Calculated properties

HSE06 ΔSCF on r²SCAN+rVV10 geometries run on clean GaN(10-10) surface, C atom (in C5HF6O2; bonded to 3 F and C; C-F 1.34 to 1.35 Å, C-C 1.56 Å) of reacted hexafluoroacetylacetone (enol) (split into C5HF6O2 (on Ga and N) and H (on N)), coverage 1.01 × 10¹⁴ cm⁻² (remark: not checked against measurements; other products may be lower) finished: core-level C 1s binding-energy shift (relative to C bonded to 3 F and C in gaseous Hhfac, 1.32, 1.34, 1.35 and 1.54 Å from its heavy neighbours) = -2.34 eV
RPBE ΔSCF on r²SCAN+rVV10 geometries run on Ru(0001) (clean surface), C atom (bonded to 2 H and 2 C) of intact adsorbed Si(nPr)(OMe)3, coverage 0.63 × 10¹⁴ cm⁻² (remark: not checked against measurements) finished: core-level C 1s binding-energy shift (relative to C bonded to 2 H and 2 C in gaseous Si(nPr)(OMe)3, after adding the adsorbate-free surface's work function) = -0.76 eV
HSE06 ΔSCF on r²SCAN geometries run on 4H-SiC, S–Si defect pair (S_C–Si_C), 4H polytype, charge 0, on the C site with 4 Si at 1.88 to 1.90 Å and the C site with 4 Si at 1.89 Å, atom: C with 4 Si at 1.84 to 1.90 Å, 3.2 Å from the defect (remark: such values missed their lab check) finished: core-level C 1s binding-energy shift (relative to the same site in the perfect crystal) = 0.33 eV, core-level C 1s binding-energy shift (relative to the mean over C's sites in the perfect crystal) = 0.30 eV
r²SCAN ΔSCF on r²SCAN+rVV10 geometries run on hydroxylated α-Al2O3(0001), with 15.3 bridging OH per nm², C atom (in C4H10AlO4; bonded to H, O and 2 C) of the adsorbed product of the step O-AlMe(OiPr)* + O3 → O-Al(OiPr)(OOOMe)* (earlier: AlMe2(OiPr) monomer binds at O-H and loses Me as CH4), coverage 0.73 per nm² (remark: not checked against measurements; the product may have lower forms) finished: core-level C 1s binding-energy shift (relative to C bonded to H, O and 2 C in gaseous AlMe2(OiPr)) = -1.72 eV, initial-state part of the C 1s shift (relative to C bonded to H, O and 2 C in gaseous AlMe2(OiPr)) = -0.95 eV, final-state (screening) part of the C 1s shift (relative to C bonded to H, O and 2 C in gaseous AlMe2(OiPr)) = -0.77 eV
HSE06 ΔSCF on r²SCAN+rVV10 geometries run on amorphous SiO2 surface at a coverage of 4.1 F atoms per nm², C atom (bonded to 2 H and 2 C; C-C 1.52 Å) of intact adsorbed BuPO3H2, coverage 0.69 × 10¹⁴ cm⁻² (remark: not checked against measurements; one small patch, and a learned potential made the glass; the surface is metastable, as it has a lower form) finished: core-level C 1s binding-energy shift (relative to C bonded to 2 H and 2 C in gaseous BuPO3H2, 1.52 and 1.52 Å from its heavy neighbours) = 0.33 eV
all-electron r²SCAN ΔSCF on r²SCAN+rVV10 geometries run on gaseous 3-hexyne, C atom (bonded to 2 C; one of 2 alike), isolated-molecule calculation finished: core-level C 1s binding-energy shift (relative to C bonded to 4 H in gaseous CH4) = -1.03 eV
RPBE ΔSCF on r²SCAN+rVV10 geometries run on clean cubic TaN(100) in a distorted geometry, C atom (bonded to H, C and S, and to Ta of the surface; one of 2 alike) of intact adsorbed thiophene, coverage 0.65 × 10¹⁴ cm⁻² (remark: not checked against measurements; the thin slab distorts; the surface is metastable, as it has a lower form; the slab is probably too thin, so it may be 0.4 eV off) finished: core-level C 1s binding-energy shift (relative to C bonded to H, C and S in gaseous thiophene, after adding the adsorbate-free surface's work function) = -2.84 eV
PBEsol ΔSCF on r²SCAN+rVV10 geometries run on W(110) (clean surface), C atom (in C2H6N; bonded to 3 H and N; one of 2 alike) of reacted Ta(NMe2)5 (split into C8H24N4Ta (on W) and C2H6N (on W)), coverage 0.88 × 10¹⁴ cm⁻² (remark: not checked against measurements; other products may be lower) finished: core-level C 1s binding-energy shift (relative to C bonded to 3 H and N in gaseous Ta(NMe2)5, after adding the adsorbate-free surface's work function) = -0.14 eV
r²SCAN ΔSCF on r²SCAN+rVV10 geometries run on HfO2(-111) (monoclinic, hydroxylated, 2.3 terminal OH nm⁻² + 2.3 bridging OH nm⁻²), C atom (bonded to 3 H and N; one of 6 alike) of intact adsorbed HfCp(NMe2)3, coverage 0.76 × 10¹⁴ cm⁻² (remark: not checked against measurements) finished: core-level C 1s binding-energy shift (relative to C bonded to 3 H and N in gaseous HfCp(NMe2)3) = -0.23 eV, initial-state part of the C 1s shift (relative to C bonded to 3 H and N in gaseous HfCp(NMe2)3) = 1.11 eV
r²SCAN ΔSCF on r²SCAN+rVV10 geometries run on Si(110) slab with every first-layer Si singly terminated by H, C atom (in CH3O2; bonded to 2 H and 2 O) of reacted HCOOH (turned into CH3O2 (with H from the slab, on Si)), coverage 0.80 × 10¹⁴ cm⁻² (remark: not checked against measurements; other products may be lower) finished: core-level C 1s binding-energy shift (relative to C bonded to H and 2 O in gaseous HCOOH) = -3.10 eV, initial-state part of the C 1s shift (relative to C bonded to H and 2 O in gaseous HCOOH) = -0.76 eV, final-state (screening) part of the C 1s shift (relative to C bonded to H and 2 O in gaseous HCOOH) = -2.34 eV
r²SCAN ΔSCF on r²SCAN+rVV10 geometries run on monoclinic ZrO2(-111) hydroxylated to 4.5 bridged OH groups/nm², C atom (in C9H17N2O3Zr; bonded to H, 2 C and Zr; one of 5 alike) of the adsorbed product of the step O-Zr(C5H5)(NMe2)2* + O3 → O-Zr(C5H5)(NMe2)(NMeCH2-OOOH)* (earlier: ZrCp(NMe2)3 binds at O-H and loses NMe2 as HNMe2), coverage 0.75 × 10¹⁴ cm⁻² (remark: not checked against measurements; the product may have lower forms) finished: core-level C 1s binding-energy shift (relative to C bonded to H, 2 C and Zr in gaseous ZrCp(NMe2)3) = -0.69 eV, initial-state part of the C 1s shift (relative to C bonded to H, 2 C and Zr in gaseous ZrCp(NMe2)3) = 0.20 eV, final-state (screening) part of the C 1s shift (relative to C bonded to H, 2 C and Zr in gaseous ZrCp(NMe2)3) = -0.89 eV
PBEsol ΔSCF on r²SCAN+rVV10 geometries run on bare β-Si3N4 (0001) surface, C atom (bonded to 3 C and Ru) of intact adsorbed Ru(EtCp)2, coverage 0.67 × 10¹⁴ cm⁻² (remark: not checked against measurements; the surface is metastable, as it has a lower form; partly dissociated, with a bond stretched by over 18%; less sure, as electrons probably drifted into a level that the hole pulls down) finished: core-level C 1s binding-energy shift (relative to C bonded to 3 C and Ru in gaseous Ru(EtCp)2) = 0.92 eV
HSE06 ΔSCF on r²SCAN+rVV10 geometries run on hydroxylated anatase TiO2 (001) facet with 4.7 singly coordinated OH groups per nm², C atom (in CHO2; bonded to H and 2 O) of the adsorbed product of the step OH* + HCOOH → O2CH* + H2O, coverage 0.78 × 10¹⁴ cm⁻² (remark: not checked against measurements; the real surface's full reconstruction is left out; the product may have lower forms; less sure, as electrons probably drifted into a level that the hole pulls down) finished: core-level C 1s binding-energy shift (relative to C bonded to H and 2 O in gaseous HCOOH) = -0.84 eV
r²SCAN ΔSCF run on diamond (C), vacancy–H defect pair (V_C–H_i), charge -3, atom: C with 1 H at 1.11 Å and 3 C at 1.51 Å, 1.1 Å from the defect (remark: such values missed their lab check; one k-point can split like atoms by about 0.3 eV; it made C-H's shift too negative) finished: core-level C 1s binding-energy shift (relative to the perfect crystal) = -4.11 eV
r²SCAN ΔSCF on r²SCAN+rVV10 geometries run on Pt(111) (clean surface), C atom (bonded to 2 H and C, and to Pt of the surface; one of 2 alike) of intact adsorbed C2H4, coverage 0.94 × 10¹⁴ cm⁻² (remark: not checked against measurements) finished: core-level C 1s binding-energy shift (relative to C bonded to 2 H and C in gaseous C2H4, after adding the adsorbate-free surface's work function) = -1.75 eV, initial-state part of the C 1s shift (relative to C bonded to 2 H and C in gaseous C2H4, after adding the adsorbate-free surface's work function) = 1.70 eV, final-state (screening) part of the C 1s shift (relative to C bonded to 2 H and C in gaseous C2H4, after adding the adsorbate-free surface's work function) = -3.45 eV
r²SCAN ΔSCF on r²SCAN+rVV10 geometries run on bare Mo(110), C atom (bonded to 3 C, and to Mo of the surface) of intact adsorbed (2,4-dimethylpentadienyl)(ethylcyclopentadienyl)ruthenium, coverage 0.89 per nm² (remark: not checked against measurements; partly dissociated, with a bond stretched by over 18%) finished: core-level C 1s binding-energy shift (relative to C bonded to 3 C and Ru in gaseous Ru(EtCp)(dmpd), 1.43, 1.43, 1.51 and 2.15 Å from its heavy neighbours, after adding the adsorbate-free surface's work function) = -1.50 eV, initial-state part of the C 1s shift (relative to C bonded to 3 C and Ru in gaseous Ru(EtCp)(dmpd), 1.43, 1.43, 1.51 and 2.15 Å from its heavy neighbours, after adding the adsorbate-free surface's work function) = 1.06 eV, final-state (screening) part of the C 1s shift (relative to C bonded to 3 C and Ru in gaseous Ru(EtCp)(dmpd), 1.43, 1.43, 1.51 and 2.15 Å from its heavy neighbours, after adding the adsorbate-free surface's work function) = -2.56 eV
PBEsol ΔSCF on r²SCAN+rVV10 geometries run on clean AlN(10-10) surface, C atom (in C2H6N; bonded to 3 H and N; C-N 1.46 Å) of reacted Sn(NMe2)4 (split into C4H12N2Sn (on Al and N), C2H6N (on Al and N) and C2H6N (on Al)), coverage 0.59 × 10¹⁴ cm⁻² (remark: not checked against measurements; other products may be lower) finished: core-level C 1s binding-energy shift (relative to C bonded to 3 H and N in gaseous Sn(NMe2)4) = -0.87 eV
r²SCAN ΔSCF on HSE06 geometries run on SiO2 film on (11-20)-oriented 4H-SiC, C atom (bonded to 4 Si at 1.81 to 1.91 Å; bonded to the added Si; 2.3 Å into the 4H-SiC from the interface) at Si on C's site (charge +2; 2.6 Å into the 4H-SiC from the interface) in a stack (remark: atoms' shifts narrowly missed their lab check; one small model of the interface; includes a wider rearrangement of the stack; atoms move off their sites; not converged with the cell's size) finished: core-level C 1s binding-energy shift (relative to the mean line inside the 4H-SiC without the defect) = 0.79 eV
PBEsol ΔSCF on r²SCAN+rVV10 geometries run on Ge(100)-(2×1) with the dangling bond of every dimer atom saturated by one H, C atom (in C2H6In; bonded to 3 H and In; one of 2 alike) of reacted InMe3 (split into C2H6In (on Ge) and CH3 (on Ge)), coverage 0.78 × 10¹⁴ cm⁻² (remark: not checked against measurements; other products may be lower) finished: core-level C 1s binding-energy shift (relative to C bonded to 3 H and In in gaseous InMe3) = -0.98 eV
HSE06 ΔSCF on r²SCAN+rVV10 geometries run on uncovered (100) face of Si0.5Ge0.5, reconstructed into asymmetric dimers with primitive (2×2) periodicity, C atom (in C8H13Pt; bonded to H and 2 C; C-C 1.37 to 1.45 Å) of reacted Pt(MeCp)Me3 (split into C8H13Pt (on Ge and Si) and CH3 (on Si)), coverage 0.82 × 10¹⁴ cm⁻² (remark: not checked against measurements; one random arrangement of the alloy; other products may be lower; less sure, as electrons probably drifted into a level that the hole pulls down) finished: core-level C 1s binding-energy shift (relative to C bonded to H, 2 C and Pt in gaseous Pt(MeCp)Me3, a mean over 2 such atoms) = -0.96 eV
RPBE ΔSCF on r²SCAN+rVV10 geometries run on Pd(111) (clean surface), C atom (in C2H5Al; bonded to 3 H and C) of reacted AlEt3 (split into C2H5Al (on Pd) and 2 × C2H5 (on Pd)), coverage 0.95 × 10¹⁴ cm⁻² (remark: not checked against measurements; other products may be lower; a charge-transfer final state, so the main line may lie higher) finished: core-level C 1s binding-energy shift (relative to C bonded to 3 H and C in gaseous AlEt3, after adding the adsorbate-free surface's work function) = -0.63 eV
PBEsol ΔSCF on r²SCAN+rVV10 geometries run on a-InGaZnO4 functionalized with OH at 6.9 groups/nm², C atom (bonded to 3 H and N; C-N 1.46 Å) of intact adsorbed ZrCp(NMe2)3, coverage 0.86 × 10¹⁴ cm⁻² (remark: not checked against measurements; one small patch, and a learned potential made the glass; the surface is metastable, as it has a lower form; at best metastable, as a reacted form is lower) finished: core-level C 1s binding-energy shift (relative to C bonded to 3 H and N in gaseous ZrCp(NMe2)3) = -1.35 eV